Simulation summary

Q: What does r²SCAN+rVV10 give for Pt3Se4Sn4 (space group P1)?
A: The enthalpy of formation is -0.60 eV/atom.

Q: What does DFT-r2SCAN give for ZrAu2 (space group I4/mmm) (no spin)?
A: The enthalpy of formation is -0.63 eV/atom.

Q: What does DFT-r2SCAN give for Ir18Mo16Ru19Zn27 (space group Amm2)?
A: The enthalpy of formation is -0.20 eV/atom.

Task: estimate the DFT-r2SCAN result for Be4NaNbO7 (space group P63mc).
Answer: enthalpy of formation -2.87 eV/atom

Q: What does DFT-r2SCAN give for La2Y3Si3C (space group P63/mcm)?
A: The enthalpy of formation is -0.63 eV/atom.

Task: estimate the r²SCAN+U result for BCa7Fe8O48Te8 (space group P1).
Answer: enthalpy of formation -1.78 eV/atom

Task: estimate the HSEsol result for AgCuS4SiZn (space group I-4).
Answer: enthalpy of formation -0.65 eV/atom

Task: estimate the DFT-r2SCAN result for MgN2O2PY (space group Pnma).
Answer: enthalpy of formation -2.19 eV/atom